First-principles data

According to r²SCAN, an In atom (bonded to 6 O; 3.98 Å from the defect) at interstitial H (charge +1; as a hydroxyl; nearest metals Zn at 2.3 Å, In at 2.7 Å, In at 2.7 Å, In at 2.8 Å and Zn at 3.0 Å) in amorphous InGaZnO4 quenched at 3 K/ps (remark: not checked against measurements; a learned potential made the glass; without the cell's charged background, about 0.2 eV higher per unit of positive charge; with the core hole its sign may differ) has an In 1s XPS binding energy shift (initial-state approximation) referenced to the mean of all In sites in the defect-free film of -0.06 eV and an initial-state contribution to the In 1s binding energy shift, referenced to the same atom with no defect present of 0.07 eV.
At the r2SCAN+rVV10 level, pyridine adsorbed on dried amorphous SiO2, with strained, exposed Si and 1.4 free OH per nm² (coverage 0.69 × 10¹⁴ cm⁻², molecular state) (remark: one small patch, and a learned potential made the glass; the surface is metastable, as it has a lower form) shows a net QTAIM charge of the adsorbate of 0.07 e and a vacuum-level change caused by the adsorbate of -1.39 eV.
According to PBEsol, the band of the scissor of SiH2 bonded to C and Ge (one mode per cell) at the reacting site after the step SiH3CH3(g) → SiH2CH3* + H* (at the two atoms of one dimer (bare Ge and bare Ge)) on Si(001)-(2×1) slab with the remaining surface sites passivated by hydrogen (computational cell 2.4 nm² in area) (remark: the product may have lower forms) has a harmonic vibrational frequency of 887 cm^-1.
At the optB88-vdW//r2SCAN+rVV10 level, the reaction MoF6 → MoF6* (between the inhibitors) at a full inhibitor layer of butanethiol (bound by BuSH → C4H9S* + ½ H2; 5.6 per nm²), less one molecule per cell, on bare TiN(100) surface (1.78 nm² of surface per supercell) (remark: not checked against measurements; the inhibitors move aside, over an unknown barrier; the reference layer relaxed to a lower form) shows a ΔE_rxn (separated reactants → adsorbed products) of -2.96 eV.
At the harmonic transition-state theory on optB88-vdW//rev-vdW-DF2 level, the reaction Ru(acac)(CO)* → Ru(acac)* + CO* on Ru(10-11) (acac: acetylacetonate) (remark: the same calculation in rev-vdW-DF2 missed its lab check on barriers; close to its periodic image, so may depend on the cell's size) shows a lg(k_rev/s⁻¹) at 300 °C, site-normalised, unit coverages of 8.4.
At the rev-vdW-DF2 level, the reaction N2H4* + Br* → NH2NH* + HBr* on Mo(110) precovered with 5.3 Br per nm² (1.12 nm² cell) (remark: this method missed its lab check on clean surfaces' barriers; the layer rearranges into a higher form than its reference, and a lower one may exist) shows an Ea,rev (from separately adsorbed products) of 0.72 eV.
At the HSE06 level, a single oxygen vacancy co-decorated with H and F near the amorphous HfO2/amorphous InGaZn4O7 heterointerface (depth in a-InGaZn4O7 = 0.6 Å, relative to interface 1) (remark: one site in one model) shows a net spin polarization N↑ − N↓ in charge state +1 of 1 Bohr magnetons and a Hirshfeld spin moment of the H atom carrying the most spin, charge state +1 of 0.25 Bohr magnetons.
At the transition-state theory on optB88-vdW//r2SCAN+rVV10 level, bis(cyclopentadienyl)cobalt adsorbed on bare Cu(111) (0.88 nm² cell) (remark: not checked against measurements) shows an Arrhenius Ea for molecular desorption at 250 °C of 1.02 eV, a log10(k_des/s⁻¹) for molecular desorption at 150 °C of 4.9, a log10(k_des/s⁻¹) for molecular desorption at 250 °C of 7.2, a log10(k_des/s⁻¹) for molecular desorption at 350 °C of 8.8 and a log10(k_des/s⁻¹) for molecular desorption at 450 °C of 9.9.
At the r²SCAN level, interstitial F in TiSi2 (Fddd) (another low site, F next to 2 Si and 1 Ti, host Si displaced off the lattice sites, 1.14 Å from the nearest ideal Si site) shows a minimum F-Si distance of 1.77 Å, a minimum F-Ti distance of 2.26 Å and an off-centre distance of F from the nearest Si vacancy site of 1.4 Å.